With r2SCAN+rVV10, we obtain for a free-standing (110) slab of monoclinic (P21/c) ZrO₂ with 8 cation layers (3 H₂O adsorbed on each surface per 39 Å² cell) (remark: not checked against measurements) a mean Bader charge of the cations in cation layer 1, counted inward from the surface and averaged over the two faces of 2.70 e, a mean Bader charge of the cations in cation layer 2, counted inward from the surface and averaged over the two faces of 2.68 e, a mean Bader charge of the cations in cation layer 3, counted inward from the surface and averaged over the two faces of 2.68 e and a mean Bader charge of the cations in cation layer 4, counted inward from the surface and averaged over the two faces of 2.68 e.
Calculations on a free-standing (100) slab of monoclinic (P21/c) HfO₂ with 6 cation layers (2 NH₃ adsorbed on each surface per 27 Å² cell) with r2SCAN+rVV10 (remark: not checked against measurements) yield a mean Bader charge of the cations in cation layer 1, counted inward from the surface and averaged over the two faces of 2.60 e, a mean Bader charge of the cations in cation layer 2, counted inward from the surface and averaged over the two faces of 2.65 e and a mean Bader charge of the cations in cation layer 3, counted inward from the surface and averaged over the two faces of 2.65 e.
Calculations on a free-standing (101) film of 5 cation layers cut from tetragonal (P42/nmc) Hf0.5Zr0.5O2 (indexed on a 3.6 × 3.6 × 5.2 Å cell, Hf and Zr in alternate planes, with 2 H2O taken up on each face per 45 Å² cell) with r2SCAN+rVV10 (remark: not checked against measurements; it may have no barrier to the lower form; sensitive to the arrangement of H; only metastable) yield an average Bader charge per cation in cation layer 1 from the higher-E_vac surface of 2.66 e, an average Bader charge per cation in cation layer 2 from the higher-E_vac surface of 2.68 e, an average Bader charge per cation in cation layer 3 from the higher-E_vac surface of 2.68 e, an average Bader charge per cation in cation layer 4 from the higher-E_vac surface of 2.68 e and an average Bader charge per cation in cation layer 5 from the higher-E_vac surface of 2.67 e.